orthorhombic LaRh2As in Cmcm by r2SCAN meta-GGA → D(E_F) 0.41 per eV per atom
orthorhombic ordered Sr0.5Ca0.5Zn2 in Imm2 by r2SCAN meta-GGA → D(E_F) 0.50 per eV per atom
La3Rh2Pd2Ge4 in Immm by r2SCAN meta-GGA → D(E_F) 0.59 per eV per atom
Sr2AgZn4Sn3 in P-4m2 by r2SCAN meta-GGA → D(E_F) 0.30 per eV per atom
orthorhombic LaY2Ag2 in Cmcm by r2SCAN meta-GGA → D(E_F) 0.86 per eV per atom
cubic Ce2Rh6P in Fm-3m by r2SCAN meta-GGA → D(E_F) 0.66 per eV per atom
cubic YIrGa3 in Pm-3m by r2SCAN meta-GGA → D(E_F) 0.40 per eV per atom
YCu4Ge2 in P42/mnm by r2SCAN meta-GGA → D(E_F) 0.39 per eV per atom